Simulation summary

r²SCAN gives a neutral Cd monovacancy (site 5 of 5) in Cd5 Hg1 Se1 Te5 (P3m1) (36-atom cell, from the pure elements) a defect formation energy of 3.0 eV.

r²SCAN gives a neutral Pd monovacancy in Ga3 Pd1 Sc4 (Pmm2) (32-atom cell, from the pure elements) a defect formation energy of 2.6 eV.

r2SCAN+D3(BJ) predicts that neutral Ca on the Sr site (14-fold site) in Al9 Ca1 Sr4 (R-3m) (28-atom cell, from the pure elements) has a defect formation energy of -0.1 eV.

r²SCAN predicts that neutral Co on the Ga site (8-fold site) in Co2 Ga5 Sr1 (Immm) (32-atom cell, from the pure elements) (remark: doubtful) has a defect formation energy of 1.0 eV.